DFT results

| formula | system | method | remark | thermodynamic (+1/-1) level measured downwards from the conduction band minimum, with the site optimized separately for each charge state [eV] |
|---|---|---|---|---|
| interstitial H in amorphous In-Ga-Zn oxide (In:Ga:Zn = 2:1:3) | mean over samples | HSE06 (relaxed in HSE06) | a learned potential made the glass; not checked against measurements; the RPA puts such levels lower in energy; some of its traps are shallow in r2SCAN, and may ionise in a larger cell | -0.67 |